zinc-blende GaAs (F-43m), interstitial Fe, charge +2, spin 2, about C3v symmetry, nucleus: Fe with 4 As at 2.48 to 2.61 Å and 6 Ga at 2.86 to 3.00 Å, part of the defect and with the most spin; PBEsol on HSE06 geometries (remark: transition-metal guests' couplings missed their lab check; the orbital term is left out, and may be large); ⁵⁷Fe Fermi contact coupling -9.15 MHz; anisotropic ⁵⁷Fe hyperfine coupling constant b (A∥ = a + 2b) -2.45 MHz
gallium nitride, Fe_Ga-S_N pair, charge +1, spin 5/2, about C3v symmetry, nucleus: Fe with 3 N at 1.93 Å and 1 S at 2.29 Å, part of the defect and with the most spin; HSE06 (remark: transition-metal guests' couplings missed their lab check; the orbital term is left out, and may be large); ⁵⁷Fe Fermi contact coupling -8.68 MHz; anisotropic ⁵⁷Fe hyperfine coupling constant b (A∥ = a + 2b) -0.20 MHz
silicon, Au_Si-Fe_i pair, charge +1, spin 1, about Cs symmetry, nucleus: Fe with 9 Si at 2.42 to 2.86 Å and 1 Au at 2.59 Å, part of the defect and with the most spin; PBEsol on HSE06 geometries (remark: transition-metal guests' couplings missed their lab check; another electronic state than HSE06's; may be spin-contaminated; the orbital term is left out, and may be large); ⁵⁷Fe Fermi contact coupling -1.73 MHz; anisotropic ⁵⁷Fe hyperfine coupling constant b (A∥ = a + 2b) -0.30 MHz